{"compound": "orthorhombic CaLaNiCu", "space_group": "#38", "system": "(010) slab, 3.9 Å film", "method": "vdW-DF-cx", "work function φ [eV]": 1.9}
{"compound": "tetragonal CuGaAl", "space_group": "#129", "system": "(101) slab, 9.9 Å film", "method": "HSE", "work function φ [eV]": 4.1}
{"compound": "Ni8N", "space_group": "Fm-3m", "system": "(111) surface, 16.4 Å film", "method": "optPBE-vdW", "work function φ [eV]": 5.4}
{"compound": "Zr3RuO", "system": "(110)-oriented slab, about 9 Å thick (on the ordered crystal's own axes), with Hf for the outermost Zr", "method": "HSE", "remark": "doubtful: this k-mesh is coarse for a metal", "work function φ [eV]": 3.5}